DFT results

LaSc2Pd4Zn (R-3m) was studied in r2SCAN, where its volume equals 20 Å³/atom.
Ru2TaIn (Fm-3m) was studied in r2SCAN, where its volume equals 16 Å³/atom.
Ba2BiI (R-3m) was studied in r2SCAN+rVV10, where its volume equals 46 Å³/atom.
Tl3SbSe3 (#198) was studied in r2SCAN+rVV10, where its volume equals 30 Å³/atom.
BaPd5P3 (Cmcm) was studied in r2SCAN, where its volume equals 17 Å³/atom.
intermetallic IrCuZnGa (#119) was studied in r2SCAN, where its volume equals 13 Å³/atom.
Within r2SCAN, intermetallic Ba3Ca2Ag2 (#12) is found to have a volume of 42 Å³/atom.
Within r2SCAN, Y3CuSnSe7 (P63) is found to have a volume of 24 Å³/atom.
Within r2SCAN, intermetallic Y4CoPt (#15) is found to have a volume of 25 Å³/atom.
LaNiAuGa2 (P4/nmm) was studied in r2SCAN, where its volume equals 19 Å³/atom.
LaMnCoC2 (I-4m2) was studied in r2SCAN, where its volume equals 13 Å³/atom.
Within r2SCAN, intermetallic Sr6InGa2 (#71) is found to have a volume of 39 Å³/atom.
PtAsTe (P213) was studied in r2SCAN, where its volume equals 21 Å³/atom.
the calcium cobalt platinum silicide Ca2CoPt3Si4 (#115) was studied in r2SCAN, where its volume equals 17 Å³/atom.
intermetallic TaRu6Ga5 (#65) was studied in r2SCAN, where its volume equals 14 Å³/atom.
Within r2SCAN+rVV10, the cesium sodium thorium selenide Cs2Na2ThSe4 (#12) is found to have a volume of 33 Å³/atom.